formula; space group; case; method; remark; result
Kr–Sr pair (neutral atoms, isolated); -; lowest state found, impact parameter b = 0, vs. E_cm; scalar-relativistic CCSD(T); not checked against measurements; "distance of closest approach at 1 eV 2.653 Å; distance of closest approach at 3 eV 2.283 Å; distance of closest approach at 10 eV 1.907 Å; distance of closest approach at 30 eV 1.564 Å; distance of closest approach at 300 eV 0.892 Å; distance of closest approach at 1000 eV 0.629 Å"
amorphous InGaZnO₄; -; O atom (bonded to 1 In, 2 Ga and 1 Zn at 1.89 to 2.22 Å), defect-free, melt-quenched sample 8; r²SCAN; "such values missed their lab check; a learned potential made the glass"; "C_Q (e²qQ/h) of ¹⁷O 3.48 MHz; η (EFG) 0.49"
SrAg5; P6/mmm; -; HSE; not checked against measurements; "(ρ₀λ)_a, constant mean free path 14.9 ×10⁻¹⁶ Ω m²; resistivity–mean free path product for transport along c, constant-λ approximation 8.34 ×10⁻¹⁶ Ω m²; direction-averaged ρ₀λ product (constant mean free path approximation) 11.8 ×10⁻¹⁶ Ω m²"
amorphous Ga-Zn oxide (Ga:Zn = 1:5); -; "Zn atom (neighbours O at 1.92, 1.97, 2.05 and 2.08 Å; nearest metal Zn at 2.87 Å; 4.37 Å from the defect) at an O vacancy (charge +1; the missing O was bonded to 4 Zn; nearest metals Zn at 2.0 Å, Zn at 2.0 Å, Zn at 2.1 Å, Zn at 2.2 Å and Zn at 2.8 Å)"; r²SCAN; "not checked against measurements; a learned potential made the glass; it may ionize in a larger cell; the isotropic part lacks core polarization; this form is never the stable one in HSE06"; "isotropic HFCC of ⁶⁷Zn 26.3 MHz; smallest-magnitude ⁶⁷Zn A-tensor principal component 25.9 MHz; principal ⁶⁷Zn hyperfine coupling constant of intermediate magnitude 26.0 MHz; largest-magnitude principal value of the ⁶⁷Zn hyperfine tensor 27.0 MHz"
tetragonal zirconium dihydride; -; -; rev-vdW-DF2; -; "nearest-neighbor H-H distance 2.201 Å; d_min(H-Zr) 2.078 Å; nearest-neighbor Zr-Zr distance 3.325 Å"
loss of Br⁻ from RuCl₃Br on gas-phase electron attachment to leave neutral RuCl₃; -; -; CCSD(T)//ωB97X-D3(BJ); "not checked against measurements; some of this molecule's thresholds have a large triples correction; a ground state's spin is unsure"; thermochemical threshold E_th(0 K) -1.32 eV
H₂O adsorbed on the Al-terminated Al₃Ti(110) surface; -; -; RPBE//rev-vdW-DF2; the same calculation in rev-vdW-DF2 missed its lab check on binding energies; "ΔG of adsorption at 200 °C and a pressure of 10 Pa, harmonic adsorbate model 0.85 eV; ΔG of adsorption at 300 °C and a pressure of 10 Pa, harmonic adsorbate model 1.06 eV; ΔG of adsorption at 400 °C and a pressure of 10 Pa, harmonic adsorbate model 1.26 eV"
clean (110) surface of tungsten; -; "reaction HfCp(NMe2)3 → C11H22HfN3* + H* (by C-H scission; HfCp(NMe2)3 = (cyclopentadienyl)tris(dimethylamido)hafnium) at a full inhibitor layer of 1-hexyne (bound by BuCCH → C6H9* + ½ H2; 5.4 per nm²), 1.48 nm² surface unit cell, gas-phase pressure of 10 Pa"; transition-state theory on r2SCAN+rVV10; "not checked against measurements; from a constrained structure, not a true saddle; the final products' energy is unknown; with estimated vibrations"; "log10 of the net rate per site in s⁻¹ at 150 °C, for this reaction in the absence of competing ones -59.5; log10 of the net rate per site in s⁻¹ at 250 °C, for this reaction in the absence of competing ones -49.5; log10 of the net rate per site in s⁻¹ at 350 °C, for this reaction in the absence of competing ones -42.7"